Computed values

Task: estimate the DFT-HSE06 result for ZrPtSi (P6₃mc, #186).
Answer: computed band gap 0.00 eV

Q: What does DFT (LDA) give for InAl₂Sb₃ (Imm2, #44) (remark: without LO-TO splitting)?
A: The highest zone-center phonon frequency is 316 cm⁻¹.

Q: What does DFT-PBEsol give for HfRhAgSn (F4̄3m, #216) (remark: without LO-TO splitting)?
A: The highest zone-center phonon frequency is 149 cm⁻¹.

Q: What does r²SCAN0 give for Ga₄AlB₃Sb₈ (Pmm2, #25)?
A: The computed band gap is 1.13 eV.

Task: estimate the DFT-PBEsol result for InGaP₂ (P3m1, #156) (+1.5% isotropic strain within the (0001) plane).
Answer: volume 23.2 Å³ per atom

Task: estimate the r²SCAN+SOC result for LaZnGe (P6₃/mmc, #194) (keeping the CaZnGe lattice).
Answer: density of states within about 0.2 eV of the Fermi level 0.750 states/eV per atom

Task: estimate the DFT-HSE06 result for CaPdMn (Imma, #74) (remark: not the ground state).
Answer: density of states within about 0.2 eV of the Fermi level 0.466 states/eV per atom, spin polarisation near the Fermi level -45.77 % and largest spin moment on one atom 4.259 μB

Task: estimate the DFT-HSE06 result for GeSnTe₂ (P4/mmm, #123).
Answer: volume 29.3 Å³ per atom

Task: estimate the SOGGA result for CaAuIn₃ (I4mm, #107).
Answer: density of states within about 0.2 eV of the Fermi level 0.310 states/eV per atom

Q: What does GLLB-SC give for ZrSnS₂Se₂ (P3m1, #156) (-1.2% isotropic strain within the (0001) plane)?
A: The hole mass (harmonic mean over directions) is 0.377 m_e.

Task: estimate the TASK result for C₄S₆ (P2₁/c, #14) (-3% equibiaxial strain in (010), other strain components zero).
Answer: hole mass (harmonic mean over directions) 2.196 m_e

Task: estimate the DFT-r2SCAN result for Zr₅Cu₃ (P4/mmm, #123).
Answer: density of states within about 0.2 eV of the Fermi level 0.783 states/eV per atom

Q: What does DFT-PBEsol give for HfNb₂AlC₂ (P6₃/mmc, #194)?
A: The volume is 13.6 Å³ per atom.

Task: estimate the DFT-r2SCAN result for NiCu10Al3 (P3m1) (at 8 GPa).
Answer: change in volume -4.755 %

Task: estimate the DFT-HSE06 result for LiCa2AgCl6 (R3).
Answer: mean electron effective mass 0.48 electron masses

Task: estimate the PET-OMAD-S (machine-learned potential) result for PbHg₄S₅ (P3m1, #156) (remark: without LO-TO splitting).
Answer: highest zone-center phonon frequency 277 cm⁻¹